Computed values

BaAg (Pnma), (010) face, 9.7 Å thick film; PET-OMAD-S (machine-learned potential); γ<sub>surf</sub>: 0.42 J m-2
BaSr<sub>3</sub>Sb<sub>2</sub>O (I4mm); r2SCAN+D4 (remark: doubtful: it includes the strain energy of another functional's geometry); ΔE<sub>f</sub>: -1.85 eV/atom
SnSiGe<sub>2</sub> (P-4m2), Al<sub>Si</sub> center (site 1 of 2), 1 out of 8; HSE06; calculated largest energy gap near the Fermi level: 0.471 eV; calculated energy of the lowest unoccupied state relative to the highest occupied state: 0.000 eV
AuAg2SiSe4 (I-42m), (100) surface, 5.8 Å film; BEEF-vdW; calculated energy band gap: 0.00 eV
pyroxene SrCoGe<sub>2</sub>O<sub>6</sub>, (001) face, 7.9 Å thick film; PET-OMat-S (machine-learned potential); γ<sub>surf</sub>: 0.75 J m-2
Rh<sub>4</sub>Zn<sub>3</sub>Sb (I4/mmm); LDA; DOS near E<sub>F</sub> (about ±0.4 eV): 0.284 states/eV per atom
Sn<sub>5</sub>SiN<sub>8</sub> (R-3m); LDA (remark: doubtful: it includes the strain energy of another functional's geometry); formation energy referenced to the Fd-3m phases of Si<sub>3</sub>N<sub>4</sub> and Sn<sub>3</sub>N<sub>4</sub>: 73.53 meV atom⁻¹
YZnAsO (R-3m); PBEsol; bulk modulus B: 99 GPa
BaIn<sub>3</sub>Bi<sub>2</sub> (C2/m), (110) face, 5.3 Å thick film; HSE06; DOS near E<sub>F</sub> (about ±0.2 eV): 0.301 states/eV per atom
CaTiF<sub>6</sub> (C2/m), (100) face, 4.1 Å thick film; HSE06; calculated direct gap E<sub>g</sub>,dir: 6.908 eV
Y<sub>2</sub>RhGa<sub>3</sub> (P6<sub>3</sub>/mmc); r²SCAN; V/N: 18.7 A^3/atom
Ta<sub>6</sub>Mo<sub>5</sub>Co (Immm), (001) face, 20.2 Å thick film; HISS; DOS near E<sub>F</sub> (about ±0.2 eV): 0.466 states/eV per atom